With revTPSS, we obtain for Na2HCl in R-3m an average electron effective mass of 0.54 mₑ.

With DFT (PBE), we obtain for ordered Ge₀.₅Si₀.₅O₂ in I4₁md (constrained to the SnSiO₄ lattice) an average electron effective mass of 0.19 mₑ.

Calculations on Ge3SiO8 in C2/m with DFT-LDA yield an average electron effective mass of 0.30 mₑ.

With DFT-LDA, we obtain for ordered MoSe₀.₂₅Te₁.₇₅ in Pm (+3% isotropic strain within the (001) plane) an average electron effective mass of 0.76 mₑ.

With PBE+D3(BJ), we obtain for HfSnSSe3 in P3m1 (remark: doubtful: the gap is so narrow that the bands may be inverted) an average electron effective mass of 0.37 mₑ.

Calculations on Au₂O₃ in Fdd2 with AM05 yield an average electron effective mass of 0.94 mₑ.

With DFT (PBEsol), we obtain for MgNb₂O₆ in P4₂/mnm an average electron effective mass of 1.29 mₑ.

With DFT (PBEsol), we obtain for willemite-II Si3N4 in I-43d (+1.5% uniaxial strain along [111]) (remark: doubtful: the k-points may have missed a band edge, or a crossing of bands) an average electron effective mass of 0.82 mₑ. Experiment gives Si3N4 (amorphous) an electron mass of 0.5 m_e (film, approximate value).

Calculations on 24R-SiC in R3m (pressure: 8 GPa) with DFT (PBE) yield an average electron effective mass of 0.46 mₑ. Experiment gives SiC (phase not stated) at ambient pressure an electron mass of 0.6 m_e (mean value).

With DFT-LDA, we obtain for ottemannite Sn₂S₃ (+1% isotropic strain within the (010) plane) (remark: doubtful) an average electron effective mass of 0.82 mₑ.

With PBE+D3, we obtain for HgPbSe₂ in P3m1 an average electron effective mass of 0.17 mₑ.

Calculations on YIn₄N₅ in I4/m (-1.5% isotropic strain within the (001) plane) with r2SCAN meta-GGA yield an average electron effective mass of 0.14 mₑ.

Calculations on NaSb₂NbO₆ in P4mm (pressure: 2 GPa) with optB86b-vdW yield an average electron effective mass of 0.57 mₑ.

Calculations on LaBiAl₂O₆ in P4₂/mcm with DFT (PBEsol) yield an average electron effective mass of 0.45 mₑ.

Calculations on In4Ga2P3As3 in Cm with r2SCAN meta-GGA yield an average electron effective mass of 0.05 mₑ.

With r2SCAN meta-GGA, we obtain for WAs₂O₇ in P2₁/c an average electron effective mass of 1.16 mₑ.

Calculations on BaSnO₃ in I4/m (constrained to the BaTiO₃ lattice) with r2SCAN meta-GGA yield an average electron effective mass of 0.37 mₑ. Experiment gives BaSnO3 (cubic perovskite, Pm-3m) an electron mass of 0.19 m_e (film, 1.6e+19 carriers per cm³, at or below this carrier density).

Calculations on cubic CsSnBr₃ in Pm3̄m (+2.4% equibiaxial strain in (111), other strain components zero) with DFT (PBEsol) yield an average electron effective mass of 0.10 mₑ.

Calculations on Sc₅In₂N₇ in R3̄m (+2.25% isotropic strain within the (0001) plane) with DFT (PBE) yield an average electron effective mass of 0.53 mₑ.

Calculations on ZrSn₃S₈ in R3̄m (uniaxial strain ∥ [0001]: -3%) with GLLB-SC yield an average electron effective mass of 0.47 mₑ.

With DFT (PBE), we obtain for GaI₃O₉ in P6₃ (+2.4% isotropic strain within the (0001) plane) an average electron effective mass of 0.96 mₑ.

Calculations on ordered Hf₀.₅Zr₀.₅SnS₄ in P3m1 (+0.8% isotropic strain within the (0001) plane) with DFT-LDA yield an average electron effective mass of 0.57 mₑ.

With DFT-LDA, we obtain for ordered In₀.₅GaAl₀.₅O₃ in Cm an average electron effective mass of 0.24 mₑ.

Calculations on B₃NP₂ in Imm2 (+2% isotropic strain within the (100) plane) with GFN1-xTB (tight binding) yield an average electron effective mass of 0.72 mₑ.